DFT results

r2SCAN+rVV10 run on C₁₀H₁₂N₈S₂Zn in C2/c, No. 15 finished: mean Bader charge on zinc atoms = 1.33 e, mean Bader charge on carbon atoms = 0.60 e, mean Bader charge on nitrogen atoms = -1.11 e, mean Bader charge on hydrogen atoms = 0.09 e, mean Bader charge on sulfur atoms = 0.22 e
r2SCAN run on KNb3O8 in Cmcm finished: mean Bader charge on potassium atoms = 0.89 e, mean Bader charge on niobium atoms = 2.82 e, mean Bader charge on oxygen atoms = -1.17 e